Simulation summary

When Ni5Pt3 in P4/mmm is calculated with DFT (r2SCAN), the shortest Ni–Ni distance is 2.44 Å and the Ni–Pt nearest-neighbor distance is 2.62 Å.
We ran r2SCAN+rVV10 on C15H12N2OS in P-1 and found that its H–N nearest-neighbor distance is 1.02 Å, its C–H nearest-neighbor distance is 1.08 Å, its C–O nearest-neighbor distance is 1.22 Å, its C–N nearest-neighbor distance is 1.35 Å, its shortest C–C distance is 1.38 Å and its C–S nearest-neighbor distance is 1.68 Å.
When TaCoAu in Cmcm is calculated with DFT (r2SCAN), the shortest Co–Co distance is 2.33 Å, the Co–Au nearest-neighbor distance is 2.54 Å and the Ta–Co nearest-neighbor distance is 2.60 Å.
We ran DFT (r2SCAN) on AmHP4O12 in P-1 and found that its H–O nearest-neighbor distance is 1.00 Å, its P–O nearest-neighbor distance is 1.47 Å and its Am–O nearest-neighbor distance is 2.35 Å.
When Ag6Au5 in C2/m is calculated with DFT (r2SCAN), the shortest Ag–Ag distance is 2.81 Å, the shortest Au–Au distance is 2.81 Å and the Ag–Au nearest-neighbor distance is 2.83 Å.
When Dy2GeO5 in C2/c is calculated with DFT (r2SCAN), the Ge–O nearest-neighbor distance is 1.73 Å and the Dy–O nearest-neighbor distance is 2.20 Å.
We ran DFT (r2SCAN) on Y2Ir2Si2C in C2/m and found that its Ir–C nearest-neighbor distance is 1.88 Å, its Ir–Si nearest-neighbor distance is 2.40 Å and its Y–C nearest-neighbor distance is 2.64 Å.
When SrCu2Si in R-3m is calculated with DFT (r2SCAN), the Cu–Si nearest-neighbor distance is 2.41 Å and the Sr–Cu nearest-neighbor distance is 3.00 Å.
When BaOs2O6 in P-31m is calculated with DFT (r2SCAN), the Os–O nearest-neighbor distance is 1.96 Å and the Ba–O nearest-neighbor distance is 2.69 Å.
We ran DFT (r2SCAN) on MnRu in Pnma and found that its Mn–Ru nearest-neighbor distance is 2.63 Å.
When La5Co2Zn2 in Cmce is calculated with DFT (r2SCAN), the La–Co nearest-neighbor distance is 2.59 Å and the La–Zn nearest-neighbor distance is 3.21 Å.
We ran DFT (r2SCAN) on Mg2Ir2Si in Immm and found that its Ir–Si nearest-neighbor distance is 2.33 Å and its Mg–Ir nearest-neighbor distance is 2.81 Å.
When C7H5AgN2 in P21/c is calculated with r2SCAN+rVV10, the C–H nearest-neighbor distance is 1.08 Å, the C–N nearest-neighbor distance is 1.34 Å and the Ag–N nearest-neighbor distance is 2.09 Å.
When YPd3Si in P4mm is calculated with DFT (r2SCAN), the Pd–Si nearest-neighbor distance is 2.29 Å and the Y–Pd nearest-neighbor distance is 2.98 Å.
When ZrZnGe in P4/nmm is calculated with DFT (r2SCAN), the Zn–Ge nearest-neighbor distance is 2.65 Å and the Zr–Ge nearest-neighbor distance is 2.75 Å.
When Fe4Rh2GaSi in P-4m2 is calculated with DFT (r2SCAN), the Fe–Rh nearest-neighbor distance is 2.49 Å, the Rh–Si nearest-neighbor distance is 2.49 Å, the shortest Fe–Fe distance is 2.51 Å and the Fe–Ga nearest-neighbor distance is 2.54 Å.